r2SCAN run on monoclinic Ga1 S2 Sb1 Se1 [No. 8] finished: mean distance d_avg of the 4 nearest atoms from the Sb site = 2.753 Å
HSE06 run on monoclinic Ba1 Mn1 O8 Sb2 [No. 12] finished: mean distance d_avg of the 4 nearest atoms from the Sb site = 1.884 Å
r2SCAN run on Ga4Al2N5Sb [Cm] finished: mean distance d_avg of the 4 nearest atoms from the Sb site = 2.604 Å
r2SCAN run on monoclinic Al2 Ga2 N1 Sb3 [No. 8] finished: mean distance d_avg of the 4 nearest atoms from the Sb site = 2.639 Å
HSE06 run on monoclinic Mg1 O8 Sb2 Sn1 [No. 12] finished: mean distance d_avg of the 4 nearest atoms from the Sb site = 1.883 Å
rev-vdW-DF2 run on SbB3N4 [Cm] finished: mean distance d_avg of the 4 nearest atoms from the Sb site = 2.222 Å
HSE06+D3 run on C2H9N4O4Sb [Cc] finished: mean distance d_avg of the 4 nearest atoms from the Sb site = 2.109 Å
r2SCAN run on monoclinic Al4 As1 Ga2 Sb5 [No. 8] finished: mean distance d_avg of the 4 nearest atoms from the Sb site = 2.662 Å
r2SCAN run on monoclinic Al2 Ga3 N2 Sb3 [No. 8] finished: mean distance d_avg of the 4 nearest atoms from the Sb site = 2.632 Å